Simulation summary

Fe6CoAl in R-3m, rhombohedral by r²SCAN, with independent particles → film extinction coefficient at 248 nm 2.18, 248 nm refractive index (RI) of the film 1.37
GdScSi in I4/mmm, tetragonal by r²SCAN, with independent particles → film extinction coefficient at 248 nm 1.84, 248 nm refractive index (RI) of the film 2.08
cubic BaSnO3 in Pm-3m by r²SCAN with the gap of HSE06, with independent particles → film extinction coefficient at 248 nm 0.18, 248 nm refractive index (RI) of the film 2.14
Y2AlSi2 in Immm, orthorhombic by r²SCAN, with independent particles → film extinction coefficient at 248 nm 2.56, 248 nm refractive index (RI) of the film 1.85
LiSrCd4 in P-6m2, hexagonal by r²SCAN, with independent particles → film extinction coefficient at 248 nm 2.01, 248 nm refractive index (RI) of the film 0.67
α-cobalt metavanadate by r²SCAN+U with the gap of HSE06, with independent particles → film extinction coefficient at 248 nm 1.56, 248 nm refractive index (RI) of the film 2.69
Ba3Ge2N2 in P21/m by r²SCAN, with independent particles → film extinction coefficient at 248 nm 1.43, 248 nm refractive index (RI) of the film 2.02
PrBiSe2 in R-3m, rhombohedral by r²SCAN+rVV10, with independent particles → film extinction coefficient at 248 nm 1.30, 248 nm refractive index (RI) of the film 1.97
InSb4Te7 in P-3m1, trigonal by r²SCAN+rVV10, with independent particles → film extinction coefficient at 248 nm 1.85, 248 nm refractive index (RI) of the film 0.79
Sr4Pd5As3 in P-6m2, hexagonal by r²SCAN, with independent particles → film extinction coefficient at 248 nm 1.60, 248 nm refractive index (RI) of the film 1.68
Sr6Fe(CN2)2N3 in P21212, orthorhombic by r²SCAN with the gap of HSE06, with independent particles → film extinction coefficient at 248 nm 0.83, 248 nm refractive index (RI) of the film 2.11
orthorhombic calcium bismuth tantalate by r²SCAN with the gap of HSE06, with independent particles → film extinction coefficient at 248 nm 0.13, 248 nm refractive index (RI) of the film 2.99
Fe8Ir in R-3 by r²SCAN, with independent particles → film extinction coefficient at 248 nm 2.46, 248 nm refractive index (RI) of the film 1.38
Zr8O3N2 in R-3m by r²SCAN, with independent particles → film extinction coefficient at 248 nm 1.95, 248 nm refractive index (RI) of the film 1.95
ordered PbTe0.5S0.5 in R-3m, rhombohedral by r²SCAN with the gap of HSE06, with independent particles → film extinction coefficient at 248 nm 2.40, 248 nm refractive index (RI) of the film 0.97
LiPd4Bi in C2/m by r²SCAN, with independent particles → film extinction coefficient at 248 nm 1.79, 248 nm refractive index (RI) of the film 1.60
Ba2SrY2Cu2PtO10 in C2/m, monoclinic by r²SCAN+U with the gap of HSE06, with independent particles → film extinction coefficient at 248 nm 0.20, 248 nm refractive index (RI) of the film 2.39
PuTa2Ru3 in P4/mmm, tetragonal by r²SCAN, with independent particles → film extinction coefficient at 248 nm 2.92, 248 nm refractive index (RI) of the film 2.30
Fe(SCN)2 in C2/m by r²SCAN with the gap of HSE06, with independent particles → film extinction coefficient at 248 nm 0.36, 248 nm refractive index (RI) of the film 2.25
PdAsSe in P213, cubic by r²SCAN+rVV10, with independent particles → film extinction coefficient at 248 nm 2.07, 248 nm refractive index (RI) of the film 1.65
Y2CoSn6 in Cmmm, orthorhombic by r²SCAN, with independent particles → film extinction coefficient at 248 nm 2.64, 248 nm refractive index (RI) of the film 1.55
AuCu3-type ScIn3 in Pm-3m, cubic by r²SCAN+rVV10, with independent particles → film extinction coefficient at 248 nm 3.06, 248 nm refractive index (RI) of the film 1.21
Co9Ge4B2 in I-42m, tetragonal by r²SCAN, with independent particles → film extinction coefficient at 248 nm 2.06, 248 nm refractive index (RI) of the film 2.72
Sc3MgAg4 in P4/mmm by r²SCAN, with independent particles → film extinction coefficient at 248 nm 1.48, 248 nm refractive index (RI) of the film 1.89